Calculated properties

Crystal	Symmetry	Case	Theory	Remark	Result
Ru(0001)-(2×2) with 0.25 ML of O in hcp sites	-	C atom (in CH3ClSi; bonded to 3 H and Si) of reacted SiMeCl3 (split into CH3ClSi (on O and Ru) and 2 × Cl (on Ru)), 0.99 nm⁻² coverage	r2SCAN ΔSCF on r2SCAN+rVV10 geometries	its lab check passed, but had no case like this; other products may be lower	C 1s binding energy (referenced to the Fermi level, calibrated to one measured line) 283.72 eV
initially clean TiN(100) with 1.4 Cl atoms added per nm²	-	recoil ejection of TiCl from the surface, center-of-mass impulse on TiCl along the outward normal, with its Ti atom 2.35 Å below the highest atom and 5 Ti-N bonds to the substrate, cell area 0.71 nm², T = 0 K	r2SCAN+rVV10 on r2SCAN geometries	not checked against measurements	ΔE for removal of neutral TiCl to infinity (all atoms frozen) 8.66 eV
bixbyite indium oxide	No. 206	indium-site tin complexed with an oxygen-site vacancy (Sn_{In}–V_{O}), indium site having 6 oxygen neighbours, mean distance 2.19 Å, excess of spin-up over spin-down worth 1 μB at charge +2 and 0 μB at charge +1	HISS	one charge is never the lowest (negative U); the pair isn't bound at some charges; from an extrapolated curve; such values missed their lab check	relaxation energy in charge state +1, from the equilibrium geometry of charge state +2 0.80 eV; Huang-Rhys parameter for charge state +1, from the relaxed geometry of charge state +2 27
atomic F on the stepped Rh(211) surface	-	fluorine coverage of 1.4 nm⁻², most stable position	BEEF-vdW on rescaled rev-vdW-DF2 geometries	the same calculation in rev-vdW-DF2 missed its lab check on pure metals	binding energy of F with respect to gaseous HF less half a H2 molecule, negative if exothermic -0.46 eV
wurtzite aluminum nitride	-	aluminum-site ruthenium (Ru_{Al}), charge 0, spin 1/2, about C1 symmetry, nucleus: Al with 4 N at 1.84 to 1.89 Å, 3.21 Å from the atom with the most spin	HSE06	the isotropic part lacks core polarization	isotropic hyperfine parameter a for ²⁷Al 17.0 MHz; ²⁷Al anisotropic hyperfine constant b (A∥ = a + 2b) 1.49 MHz
formation of neutral Cl and a weakly bound [YCl2(thf)]⁻ fragment cluster by DEA to YCl3(thf) in the gas phase	-	thf: tetrahydrofuran	B2GP-PLYP-D3(BJ)//ωB97X-D3(BJ)	not checked against measurements	minimum energy thermochemically required for the reaction at 0 K 5.20 eV
vanadium nitride	No. 187	Nb solute, chemical potentials bounded by the elemental phases or spontaneous vacancy formation, competing compounds not considered	optB86b-vdW on r2SCAN geometries	not checked against measurements	activation energy for interstitial diffusion at equilibrium under V-rich conditions, referenced to the most stable site 11.98 eV; activation energy for interstitial diffusion at equilibrium under N-rich conditions, referenced to the most stable site 14.72 eV
sapphire (alumina)	-	oxygen-site carbon complexed with hydrogen at an interstitial site (C_{O}–H_{i}), total magnetic moment 1 μB for q = 0 and 0 μB for q = -1	HSE06	such energies were too low in their lab check	vertical emission energy for recombination of a conduction band electron with the defect in charge state 0 2.85 eV; vertical defect-to-conduction-band transition energy, initial charge -1 5.98 eV; vertical transition energy for radiative hole capture, initial charge state -1 2.14 eV; Franck-Condon photoionization energy for hole release from charge 0 5.26 eV
HfO2/Si(001) interface	-	Hf atom (bonded to 5 O at 1.99 to 2.24 Å; 2.1 Å from the defect's centre; 3.0 Å into the amorphous HfO2 from the interface) at an O vacancy (charge 0; 3.2 Å into the amorphous HfO2 from the interface) in a stack	r2SCAN ΔSCF on HSE06 geometries	atoms' shifts narrowly missed their lab check; one small model of the interface; the frozen core made Hf's shifts 21% too large in test molecules	Hf 4f chemical shift relative to the same atom in the absence of the defect -0.66 eV
a-InGaZnO (In:Ga:Zn = 10:1:1)	-	In atom (bonded to 5 O; 3.59 Å from the defect) at an O vacancy (charge +2; the missing O was bonded to 2 In and 1 Zn; nearest metals Zn at 2.2 Å, In at 2.3 Å, In at 2.9 Å, Ga at 3.0 Å and In at 3.6 Å)	r2SCAN	not checked against measurements; a learned potential made the glass; without the cell's charged background, about 0.2 eV higher per unit of positive charge; with the core hole its sign may differ	initial-state In 1s core-level shift (CLS) from the mean In binding energy in the defect-free film -0.29 eV; initial-state In 1s core-level binding energy shift relative to the same atom in the defect-free structure -0.04 eV
rhombohedral lanthanum aluminate	-	aluminum-site vanadium, total magnetic moment 2 μB for q = 0 and 3 μB for q = -1	DD-r2SCAN	such values missed their lab check	vertical emission energy for recombination of a conduction band electron with the defect in charge state 0 0.54 eV; vertical defect-to-conduction-band transition energy, initial charge -1 2.61 eV; vertical transition energy for radiative hole capture, initial charge state -1 3.64 eV; Franck-Condon photoionization energy for hole release from charge 0 5.70 eV
zinc-blende gallium arsenide	No. 216	gallium-site vacancy complexed with hydrogen at an interstitial site (V_{Ga}–H_{i}), total magnetic moment 2 μB for q = 0 and 1 μB for q = -1	HSE06	the spin is unsure; such energies were too low in their lab check	vertical emission energy for recombination of a conduction band electron with the defect in charge state 0 1.03 eV; Franck-Condon photoionization energy for hole release from charge 0 0.32 eV
H–Ge(111) (one Ge–H bond per surface Ge)	-	band of the rock of CH3 bonded to N (the 2nd highest in wavenumber of 3 such; 3 modes per cell) at the reacting site after the step Ge-H* + Hf(NMe2)4 → Ge-Hf(NMe2)3* + HNMe2, 1.2 nm² supercell	rev-vdW-DF2	the product may have lower forms	intensity-weighted ⟨ν̃_harm⟩ 1112 cm-1
ruthenium aluminide	No. 221	atomic nitrogen adsorbed on the (110) surface, N line density of one atom per 10.3 Å of ledge, unreconstructed vicinal (5 4 -1) face with ledges along [1-11] and terraces 10.9 Å across	r2SCAN+rVV10 on rescaled PBEsol geometries	this method missed its lab check; run without spin, though a magnetic state may lie lower	E_terrace − E_step (total energies at the most stable site of each kind, positive if the step is preferred) 0.23 eV; change in step formation energy per unit length when N moves from a terrace site to a step site -22 meV/Å; dilute-limit Boltzmann estimate of log10(best step site occupancy/best terrace site occupancy) at 25 °C 3.9; dilute-limit Boltzmann estimate of log10(best step site occupancy/best terrace site occupancy) at 200 °C 2.5; dilute-limit Boltzmann estimate of log10(best step site occupancy/best terrace site occupancy) at 400 °C 1.7
titanium monosilicide	No. 62	silicon-site palladium (Pd_{Si})	optB86b-vdW on r2SCAN geometries	not checked against measurements	defect formation energy of dissolved Pd, chemical potentials fixed by bulk Pd and bulk Si 1.15 eV
(101) surface of α-cristobalite SiO2 bearing 2.4 trimethylsiloxy and 2.4 OH groups per square nanometer	-	N atom (in a molecule with no bond to the surface; bonded to 2 C and Hf; one of 3 alike) of intact adsorbed HfCp(NMe2)3, 0.61 nm⁻² coverage	HSE06 ΔSCF on r2SCAN+rVV10 geometries	its lab check passed, but had no case like this; one of several forms of this termination	N 1s BE (vs. E_vac of the adsorbate-free surface, one-point calibration to experiment) 402.13 eV